{"compound": "CuHgITe", "space_group": "Pna21", "system": "point defect H_i", "method": "the study of a defect (r²SCAN+rVV10, against HSE06's band edges)", "ΔEf of the defect at midgap under optimal growth conditions for its formation [eV]": 1.64}
{"compound": "CuLiS4SiZn", "space_group": "Pc", "system": "point defect Ni_Cu", "method": "the study of a defect (r²SCAN, against HSE06's band edges)", "ΔEf of the defect at midgap under optimal growth conditions for its formation [eV]": 0.64}
{"compound": "RbGa3O5", "space_group": "R-3c", "system": "interstitial H", "method": "the study of a defect (r²SCAN, against HSE06's band edges)", "ΔEf of the defect at midgap under optimal growth conditions for its formation [eV]": 0.06}
{"compound": "Ca3CdO4", "space_group": "Pm-3m", "system": "point defect Na_Ca", "method": "the study of a defect (r²SCAN, against HSE06's band edges)", "ΔEf of the defect at midgap under optimal growth conditions for its formation [eV]": -0.19}
{"compound": "YSc2AlO6", "space_group": "Cmc21", "system": "interstitial Cu", "method": "the study of a defect (r²SCAN, against HSE06's band edges)", "ΔEf of the defect at midgap under optimal growth conditions for its formation [eV]": 3.13, "interstitial incorporation energy of copper from its elemental phase, with the Fermi level at the centre of the band gap [eV]": 3.13}
{"compound": "Ge2SiSn", "space_group": "I-42d", "system": "point defect Al_Si", "method": "the study of a defect (r²SCAN, against HSE06's band edges)", "ΔEf of the defect at midgap under optimal growth conditions for its formation [eV]": -0.18}
{"compound": "GeRu4Si5", "space_group": "Pca21", "system": "point defect P_Si", "method": "the study of a defect (r²SCAN, against HSE06's band edges)", "ΔEf of the defect at midgap under optimal growth conditions for its formation [eV]": 0.36}
{"compound": "chalcopyrite zinc silicon nitride", "system": "point defect Cl_i", "method": "the study of a defect (r²SCAN, against HSE06's band edges)", "ΔEf of the defect at midgap under optimal growth conditions for its formation [eV]": 8.66, "interstitial incorporation energy of chlorine from its elemental phase, with the Fermi level at the centre of the band gap [eV]": 6.66}
{"compound": "CdZnTe2", "space_group": "Pna21", "system": "interstitial H", "method": "the study of a defect (r²SCAN+rVV10, against HSE06's band edges)", "ΔEf of the defect at midgap under optimal growth conditions for its formation [eV]": 2.14}
{"compound": "alpha-stannous sulfide", "space_group": "Pnma", "system": "point defect H_i", "method": "the study of a defect (r²SCAN+rVV10, against HSE06's band edges)", "ΔEf of the defect at midgap under optimal growth conditions for its formation [eV]": 1.53}
{"compound": "O6Rh3Y", "space_group": "P212121", "system": "point defect Sr_Y", "method": "the study of a defect (r²SCAN, against HSE06's band edges, with one trapped carrier's self-interaction removed)", "ΔEf of the defect at midgap under optimal growth conditions for its formation [eV]": -0.04}
{"compound": "Be2HgS5Zn2", "space_group": "C2", "system": "point defect P_S", "method": "the study of a defect (r²SCAN+rVV10, against HSE06's band edges)", "ΔEf of the defect at midgap under optimal growth conditions for its formation [eV]": 1.38}